ωB97X-D3(BJ) gives the transition state of the gas-phase abstraction Ir(Me-amd)(CO)2 + O → Ir(CH3NC(CH3)NCH2)(CO)2 + OH (triplet path; Me-amd: N,N'-dimethylacetamidinate) a bond-breaking C···H distance of 1.30 Å, a Mayer bond order of the scissile carbon–hydrogen bond of 0.59, a length of the developing oxygen–hydrogen bond of 1.26 Å and a MBO of the forming O–H bond of 0.42.
ωB97X-D3(BJ) predicts that the reactant complex of the gas-phase abstraction Ir(EtCp)(CO)2 + O → Ir(cyclo[C(CHCH3)CHCHCHCH])(CO)2 + OH (triplet) has a C-H bond length (bond that breaks during the reaction) of 1.10 Å, a Mayer bond order of the C–H bond broken in the reaction of 0.93, an O-H bond distance (bond that forms during the reaction) of 2.58 Å and an O-H MBO (bond formed on reaction) of 0.00.
ωB97X-D3(BJ) gives the transition state of the gas-phase abstraction MoO2(acac)2 + CH3 → MoO2(CH3C(O)CHC(CH2)O)(acac) + CH4 (doublet path; acac: acetylacetonate) a bond-breaking C···H distance of 1.29 Å, a Mayer bond order of the scissile carbon–hydrogen bond of 0.56, a length of the developing carbon–hydrogen bond of 1.41 Å and a MBO of the forming C–H bond of 0.48.
ωB97X-D3(BJ) predicts that the activated complex of the bimolecular gas-phase abstraction in which Ta(CH<sub>3</sub>)<sub>3</sub>Cl<sub>2</sub> and NH<sub>2</sub> react to form Ta(CH<sub>2</sub>)(CH<sub>3</sub>)<sub>2</sub>Cl<sub>2</sub> and NH<sub>3</sub> (doublet PES) has a bond-breaking C···H distance of 1.30 Å, a Mayer bond order of the scissile carbon–hydrogen bond of 0.53, a length of the developing nitrogen–hydrogen bond of 1.43 Å and a MBO of the forming N–H bond of 0.35.
ωB97X-D3(BJ) predicts that the transition state of the gas-phase abstraction Rh(EtCp)(cod) + H → Rh(cyclo[CH2CH2CHCHCH2CHCHCH])(EtCp) + H2 (doublet path; cod: 1,5-cyclooctadiene) has a bond-breaking C···H distance of 1.28 Å, a Mayer bond order of the scissile carbon–hydrogen bond of 0.56, a length of the forming H–H bond of 1.02 Å and a Mayer bond order of the forming H-H bond of 0.41.
ωB97X-D3(BJ) gives the gas-phase abstraction Sc(Me-amd)Cp2 + CH3 → Sc(CH3NC(CH2)NCH3)Cp2 + CH4 (Me-amd: N,N'-dimethylacetamidinate) a first reactant's reacting C–H bond length of 1.10 Å, a Mayer bond order in reactant 1 of the C–H bond involved in the reaction of 0.94, a Hirshfeld stockholder charge of the first reactant's scandium atom of 0.42 e and a net atomic charge on the first reactant's reaction-site C from Hirshfeld population analysis of -0.10 e.
ωB97X-D3(BJ) gives the transition state of the gas-phase abstraction Zn(C2H5)2 + NH2 → Zn(C2H4)(C2H5) + NH3 (doublet path) a bond-breaking C···H distance of 1.35 Å, a Mayer bond order of the scissile carbon–hydrogen bond of 0.62, a length of the developing nitrogen–hydrogen bond of 1.39 Å and a MBO of the forming N–H bond of 0.34.
ωB97X-D3(BJ) gives the SiCl(CH<sub>3</sub>)<sub>3</sub>···O pre-reaction complex for gas-phase abstraction leading to SiCl(CH<sub>2</sub>)(CH<sub>3</sub>)<sub>2</sub> + OH (multiplicity = 3) a C-H bond length (bond that breaks during the reaction) of 1.10 Å, a Mayer bond order of the C–H bond broken in the reaction of 0.92, an O-H bond distance (bond that forms during the reaction) of 2.91 Å and an O-H MBO (bond formed on reaction) of 0.00.
ωB97X-D3(BJ) gives the reactant complex of the gas-phase abstraction Rh(Me-amd)(CO)2 + NH2 → Rh(CH3NC(CH2)NCH3)(CO)2 + NH3 (doublet; Me-amd: N,N'-dimethylacetamidinate) a C-H bond length (bond that breaks during the reaction) of 1.10 Å, a Mayer bond order of the C–H bond broken in the reaction of 0.93, a N-H bond distance (bond that forms during the reaction) of 2.71 Å and a N-H MBO (bond formed on reaction) of 0.00.
ωB97X-D3(BJ) predicts that the transition state of the gas-phase oxidative addition Ru(cod)(CO)2 + CH4 → RuH(CH3)(cod)(CO)2 (singlet path; cod: 1,5-cyclooctadiene) has a bond-breaking C···H distance of 1.53 Å, a Mayer bond order of the scissile carbon–hydrogen bond of 0.34, a length of the developing ruthenium–carbon bond of 2.25 Å, a MBO of the forming Ru–C bond of 0.64, a length of the developing ruthenium–hydrogen bond of 1.62 Å and a MBO of the forming Ru–H bond of 0.57.
ωB97X-D3(BJ) gives the transition state of the gas-phase abstraction W((CH3)3CN)2(N(CH3)2)2 + H → W(CH3C(CH2)(CH3)N)((CH3)3CN)(N(CH3)2)2 + H2 (doublet PES) a bond-breaking C···H distance of 1.41 Å, a Mayer bond order of the scissile carbon–hydrogen bond of 0.42, a length of the forming H–H bond of 0.92 Å and a Mayer bond order of the forming H-H bond of 0.57.
ωB97X-D3(BJ) predicts that the transition state of the gas-phase reaction Mo(cyclo[CH2CHCHCHCHCHCH])(CO)2 + Si(OH)(NH2)3 → MoH(cyclo[CH2CHCHCHCHCHCH])(OSi(NH2)3)(CO)2 (singlet path; second reactant: a molecular model of a silanol on nitride; surface modeled: silicon nitride) has an additional inter-reactant C–H bond distance of 1.76 Å and a Mayer bond order for the additional inter-reactant C-H bond of 0.15.
ωB97X-D3(BJ) gives the transition state of the gas-phase reaction MoH2Cp2 + Si(OCH3)(OSiH3)3 → MoH(OSi(OSiH3)3)Cp2 + CH4 (singlet path, step 1 of 2; second reactant: a molecular model of a methoxy group; surface modeled: silica) a C-H bond distance (bond that forms during the reaction) of 1.52 Å and a C-H MBO (bond formed on reaction) of 0.42.
ωB97X-D3(BJ) gives an intermediate of the gas-phase oxidative addition NbCp(CO)3 + CH4 → NbH(CH3)Cp(CO)3 (singlet, with both the old and the new bonds, off the path) a C-H bond length (bond that breaks during the reaction) of 1.12 Å, a Mayer bond order of the C–H bond broken in the reaction of 0.86, a Nb-C bond distance (bond that forms during the reaction) of 2.76 Å, a Nb-C MBO (bond formed on reaction) of 0.24, a Nb-H bond distance (bond that forms during the reaction) of 2.23 Å and a Nb-H MBO (bond formed on reaction) of 0.10.
ωB97X-D3(BJ) gives the product complex of the gas-phase abstraction Ru(acac)3 + OH → Ru(CH3C(O)CHC(CH2)O)(acac)2 + H2O (triplet; acac: acetylacetonate) a C-H bond length (bond that breaks during the reaction) of 5.52 Å, a Mayer bond order of the C–H bond broken in the reaction of 0.00, an O-H bond distance (bond that forms during the reaction) of 0.97 Å and an O-H MBO (bond formed on reaction) of 0.98.
ωB97X-D3(BJ) predicts that the gas-phase abstraction Ru(cymene)(tmm) + F → Ru(cyclo[C(CH(CH3)2)CHCHC(CH2)CHCH])(tmm) + HF (cymene: p-cymene, tmm: trimethylenemethane) has a first reactant's reacting C–H bond length of 1.10 Å, a Mayer bond order in reactant 1 of the C–H bond involved in the reaction of 0.96, a Hirshfeld stockholder charge of the first reactant's ruthenium atom of 0.34 e and a net atomic charge on the first reactant's reaction-site C from Hirshfeld population analysis of -0.10 e.
ωB97X-D3(BJ) gives the gas-phase abstraction Ru(CH3)Cp(CO)2 + Cl → Ru(CH2)Cp(CO)2 + HCl a first reactant's reacting C–H bond length of 1.10 Å, a Mayer bond order in reactant 1 of the C–H bond involved in the reaction of 0.96, a Hirshfeld stockholder charge of the first reactant's ruthenium atom of 0.33 e and a net atomic charge on the first reactant's reaction-site C from Hirshfeld population analysis of -0.25 e.
ωB97X-D3(BJ) predicts that the transition state of the gas-phase abstraction Ta(N(CH3)2)5 + CH3 → Ta(CH3NCH2)(N(CH3)2)4 + CH4 (doublet PES) has a bond-breaking C···H distance of 1.27 Å, a Mayer bond order of the scissile carbon–hydrogen bond of 0.62, a length of the developing carbon–hydrogen bond of 1.48 Å and a MBO of the forming C–H bond of 0.43.
ωB97X-D3(BJ) predicts that the abstraction reaction SiH(CH<sub>3</sub>)<sub>3</sub> + CF<sub>3</sub> → Si(CH<sub>3</sub>)<sub>3</sub> + CHF<sub>3</sub> in the gas phase has a new C–H bond length in the second product of 1.10 Å, a Mayer bond index for the C-H bond formed in the second product of 0.99 and a Hirshfeld charge on C in the second product of 0.21 e.
ωB97X-D3(BJ) predicts that the transition state of the gas-phase abstraction Ir(EtCp)(CO)2 + CH3 → Ir(cyclo[C(CH2CH2)CHCHCHCH])(CO)2 + CH4 (doublet PES) has a bond-breaking C···H distance of 1.33 Å, a Mayer bond order of the scissile carbon–hydrogen bond of 0.52, a length of the developing carbon–hydrogen bond of 1.36 Å and a MBO of the forming C–H bond of 0.54.
ωB97X-D3(BJ) predicts that the activated complex of the bimolecular gas-phase abstraction in which SiH(CH<sub>3</sub>)<sub>3</sub> and NH<sub>2</sub> react to form SiH(CH<sub>2</sub>)(CH<sub>3</sub>)<sub>2</sub> and NH<sub>3</sub> (doublet PES) has a bond-breaking C···H distance of 1.30 Å, a Mayer bond order of the scissile carbon–hydrogen bond of 0.56, a length of the developing nitrogen–hydrogen bond of 1.30 Å and a MBO of the forming N–H bond of 0.51.
ωB97X-D3(BJ) predicts that an intermediate in the gas-phase oxidative addition of CH<sub>4</sub> to CuI to give CuH(CH<sub>3</sub>)I (singlet, with both the reactant and the product bonds) has a C-H bond length (bond that breaks during the reaction) of 1.12 Å, a Mayer bond order of the C–H bond broken in the reaction of 0.84, a Cu-C bond distance (bond that forms during the reaction) of 2.23 Å, a Cu-C MBO (bond formed on reaction) of 0.32, a Cu-H bond distance (bond that forms during the reaction) of 1.90 Å and a Cu-H MBO (bond formed on reaction) of 0.15.
ωB97X-D3(BJ) gives the gas-phase abstraction Mo((CH3)3CN)2Cl2 + CH3 → Mo(CH3C(CH2)(CH3)N)((CH3)3CN)Cl2 + CH4 a new C–H bond length in the second product of 1.10 Å, a Mayer bond index for the C-H bond formed in the second product of 1.00 and a Hirshfeld charge on C in the second product of -0.17 e.